First-principles data

CaSi6N8 (space group Imm2) was studied in DFT-r2SCAN, where its density-of-states mass of conduction electrons equals 1.9 m_e, its effective conduction band density of states (300 K) equals 6.5e+19 cm^-3, its energy offset of the second conduction band from the first equals 1.43 eV, its hole mass equals 1.8 m_e, its valence band DOS mass equals 3.5 m_e and its effective density of states in the valence band at room temperature equals 1.7e+20 cm^-3. Within DFT-r2SCAN, Ag2ZnP2O7 (space group P42/mnm) is found to have a density-of-states mass of conduction electrons of 0.46 m_e, an effective conduction band density of states (300 K) of 7.7e+18 cm^-3, an energy offset of the second conduction band from the first of 1.49 eV, a hole mass of 25 m_e, a valence band DOS mass of 27 m_e and an effective density of states in the valence band at room temperature of 3.6e+21 cm^-3. Within r²SCAN+rVV10, Al2Te3 (space group R3) is found to have a density-of-states mass of conduction electrons of 1.3 m_e, an effective conduction band density of states (300 K) of 3.5e+19 cm^-3, an energy offset of the second conduction band from the first of 0.40 eV, a hole mass of 1.5 m_e, a valence band DOS mass of 3.4 m_e and an effective density of states in the valence band at room temperature of 1.5e+20 cm^-3. Within r²SCAN+rVV10, C26H18Cl6N2O2 (space group P-1) is found to have a density-of-states mass of conduction electrons of 14 m_e, an effective conduction band density of states (300 K) of 1.3e+21 cm^-3, an energy offset of the second conduction band from the first of 0.65 eV, a hole mass of 3.5 m_e, a valence band DOS mass of 5.4 m_e and an effective density of states in the valence band at room temperature of 3.2e+20 cm^-3. Tl2SrZrSe4 (space group P2/m) was studied in r²SCAN+rVV10, where its density-of-states mass of conduction electrons equals 2.6 m_e, its effective conduction band density of states (300 K) equals 1e+20 cm^-3, its energy offset of the second conduction band from the first equals 0.77 eV, its hole mass equals 0.26 m_e, its valence band DOS mass equals 0.29 m_e and its effective density of states in the valence band at room temperature equals 3.9e+18 cm^-3. BiCrPoO6 (space group P-31c) was studied in DFT-r2SCAN, where its density-of-states mass of conduction electrons equals 1.9 m_e, its effective conduction band density of states (300 K) equals 6.4e+19 cm^-3, its energy offset of the next same-spin conduction band equals 0.05 eV, its hole mass equals 3.5 m_e, its valence band DOS mass equals 4.8 m_e and its effective density of states in the valence band at room temperature equals 2.6e+20 cm^-3. Hg3OCl2 (space group P-1) was studied in r²SCAN+rVV10, where its density-of-states mass of conduction electrons equals 3.2 m_e, its effective conduction band density of states (300 K) equals 1.4e+20 cm^-3, its energy offset of the second conduction band from the first equals 0.58 eV, its hole mass equals 2.1 m_e, its valence band DOS mass equals 3.5 m_e and its effective density of states in the valence band at room temperature equals 1.7e+20 cm^-3. Ba6Rh2AsBr3 (space group C2/m) was studied in r²SCAN+rVV10, where its density-of-states mass of conduction electrons equals 2.1 m_e, its effective conduction band density of states (300 K) equals 7.6e+19 cm^-3, its energy offset of the second conduction band from the first equals 0.42 eV, its hole mass equals 3.1 m_e, its valence band DOS mass equals 4.4 m_e and its effective density of states in the valence band at room temperature equals 2.3e+20 cm^-3.